Simulation summary

- hexagonal ZnCd3S4 (space group P63mc): r²SCAN+D3(BJ)-ATM CdS–ZnS mixing energy (P63mc endmembers as reference) 6.914 meV per atom